According to LDA, ordered InP₀.₅As₀.₅ (#8) ((001) plane strained biaxially by +0.8%) has an energy relative to the unstrained cell of 1.321 meV/atom and a mean in-plane stress, positive in tension of 1.016 GPa. At the PET-OMAD-S (machine-learned potential) level, PtSi₂Zr (#26) (-1% uniaxial strain parallel to [010]) shows an energy relative to the unstrained cell of 0.959 meV/atom and a uniaxial stress, positive in tension of -1.872 GPa. At the PET-MAD-S 1.6 (machine-learned potential) level, ordered In₀.₅Ga₀.₅N (#156) (-2.4% uniaxial strain parallel to [11̄00]) shows an energy relative to the unstrained cell of 5.051 meV/atom and a uniaxial stress, positive in tension of -4.882 GPa. At the MACE-MPA-0 (machine-learned potential) level, N₆Nb₅ (#193) ((0001) plane strained biaxially by +3%) shows an energy relative to the unstrained cell of 32.72 meV/atom and a mean in-plane stress, positive in tension of 14.89 GPa. According to PET-MAD-S 1.6 (machine-learned potential), N₃Nb₂Ta (#155) ((0001) plane strained biaxially by -2%) has an energy relative to the unstrained cell of 18.10 meV/atom and a mean in-plane stress, positive in tension of -13.66 GPa. At the MEAM (force field) level, Fe₃Ni₅ (#25) (ε_biax = +1% in the (001) plane, all other strains zero) shows an energy relative to the unstrained cell of 2.833 meV/atom and a mean in-plane stress, positive in tension of 3.890 GPa. At the PET-MAD-S 1.6 (machine-learned potential) level, ordered Ta₀.₅Nb₀.₅N (#5) ((010) plane strained biaxially by +1%) shows an energy relative to the unstrained cell of 3.689 meV/atom and a mean in-plane stress, positive in tension of 5.141 GPa. At the r2SCAN level, hexagonal close-packed Ag ((0001) plane strained biaxially by +3%) (remark: doubtful) shows an energy relative to the unstrained cell of 15.90 meV/atom. According to GFN1-xTB (tight binding), zinc blende GaN (#216) ((110) plane strained biaxially by +2%) has an energy relative to the unstrained cell of 6.244 meV/atom and a mean in-plane stress, positive in tension of 3.753 GPa. According to PBEsol, Ag₄In (#187) ((0001) plane strained biaxially by +1.2%) has an energy relative to the unstrained cell of 2.212 meV/atom and a mean in-plane stress, positive in tension of 1.645 GPa. According to rev-vdW-DF2, AlAs₆B₅ (#6) ((100) plane strained biaxially by +3%) has an energy relative to the unstrained cell of 22.25 meV/atom and a mean in-plane stress, positive in tension of 7.365 GPa. At the MACE-MPA-0 (machine-learned potential) level, corundum V2O3 (R-3c) (+2.4% uniaxial strain along [0001]) (remark: doubtful: it relaxed to a cell whose proportions differ from the given one's by over 8%) shows an energy relative to the unstrained cell of 3.305 meV/atom and a uniaxial stress, positive in tension of 4.309 GPa. At the WC level, PbCd2SSe2 (P-3m1) (+1.2% biaxial strain in the (0001) plane) shows an energy relative to the unstrained cell of 1.975 meV/atom and a mean in-plane stress, positive in tension of 1.122 GPa. At the PBE level, thortveitite-type O₇Si₂Y₂ (+1.6% uniaxial strain parallel to [001]) shows an energy relative to the unstrained cell of 1.192 meV/atom and a uniaxial stress, positive in tension of 1.943 GPa. At the MACE-MPA-0 (machine-learned potential) level, Ir₃O₈Ru (#148) (ε_biax = -2.4% in the (0001) plane, all other strains zero) shows an energy relative to the unstrained cell of 23.90 meV/atom and a mean in-plane stress, positive in tension of -16.69 GPa. According to rigid-ion Morse (force field), infinite-layer CaCoO₂ (#123) (-2% uniaxial strain parallel to [100]) has an energy relative to the unstrained cell of 3.069 meV/atom and a uniaxial stress, positive in tension of -4.141 GPa. According to PBEsol, ordered Ga₀.₅Al₀.₅N (#156) ((0001) plane strained biaxially by -3%) has an energy relative to the unstrained cell of 29.39 meV/atom and a mean in-plane stress, positive in tension of -14.92 GPa. At the PET-MAD-S 1.6 (machine-learned potential) level, ScInN2 (C2/m) (-0.5% biaxial strain in the (001) plane) shows an energy relative to the unstrained cell of 0.721 meV/atom and a mean in-plane stress, positive in tension of -1.935 GPa. At the rev-vdW-DF2 level, Bi₂Pb₂Se₅ (#164) ((0001) plane strained biaxially by +1%) shows an energy relative to the unstrained cell of 1.158 meV/atom and a mean in-plane stress, positive in tension of 0.744 GPa. At the PET-OMat-S (machine-learned potential) level, BaSrTi2O6 (P4/mmm) (+0.75% biaxial strain in the (001) plane) shows an energy relative to the unstrained cell of 1.408 meV/atom and a mean in-plane stress, positive in tension of 2.334 GPa. According to CHGNet 0.3.0 (machine-learned potential), Ge₄HfSi₄Ti₂Zr (#5) (+1.2% uniaxial strain parallel to [100]) has an energy relative to the unstrained cell of 0.708 meV/atom and a uniaxial stress, positive in tension of 1.177 GPa. At the PBEsol level, wurtzite GaSb (#186) (+2.4% [112̄0] uniaxial strain, lateral dimensions fixed) shows an energy relative to the unstrained cell of 4.281 meV/atom and a uniaxial stress, positive in tension of 2.109 GPa. At the LDA level, ScAl5N6 (R3) (+3% biaxial strain in the (11-20) plane) (remark: doubtful) shows an energy relative to the unstrained cell of 18.32 meV/atom. According to PET-OMAD-S (machine-learned potential), Ti2Nb2CN3 (Pmmm) (+1% biaxial strain in the (100) plane) has an energy relative to the unstrained cell of 3.398 meV/atom and a mean in-plane stress, positive in tension of 5.287 GPa. At the MACE-MPA-0 (machine-learned potential) level, CCrSiTi (#160) (-4.5% uniaxial strain parallel to [0001]) shows an energy relative to the unstrained cell of 18.14 meV/atom and a uniaxial stress, positive in tension of -9.977 GPa. At the Stillinger-Weber (force field) level, a 2D sheet of S₂W (uniaxial strain of +1% parallel to the shortest primitive vector, no Poisson relaxation) shows an energy relative to the unstrained cell of 1.118 meV/atom and a uniaxial stress, positive in tension of 1.258 N/m. According to PBEsol, Cd₃MgO₆Zn₂ (#157) (-1% uniaxial strain parallel to [112̄0]) has an energy relative to the unstrained cell of 0.336 meV/atom and a uniaxial stress, positive in tension of -0.740 GPa. According to PBE, C₆Si₅Sn (#156) (+2% [0001] uniaxial strain, lateral dimensions fixed) has an energy relative to the unstrained cell of 6.547 meV/atom and a uniaxial stress, positive in tension of 9.133 GPa. According to PBE+D3, AlAs₂In₂Sb (#44) (+2% [001] uniaxial strain, lateral dimensions fixed) has an energy relative to the unstrained cell of 2.541 meV/atom and a uniaxial stress, positive in tension of 1.465 GPa. According to PET-OMat-S (machine-learned potential), Fe₂MnNi₉ (#65) (ε_biax = -1.5% in the (001) plane, all other strains zero) has an energy relative to the unstrained cell of 5.921 meV/atom and a mean in-plane stress, positive in tension of -5.684 GPa. At the MACE-MPA-0 (machine-learned potential) level, Ni2SiO4 (Fd-3m) (+2.4% biaxial strain in the (111) plane) shows an energy relative to the unstrained cell of 13.41 meV/atom and a mean in-plane stress, positive in tension of 8.923 GPa. At the PW91 level, tetragonal BaO₃Ti (#99) (ε_biax = +2.4% in the (100) plane, all other strains zero) (remark: doubtful: it includes the strain energy of another functional's geometry) shows an energy relative to the unstrained cell of -16.46 meV/atom.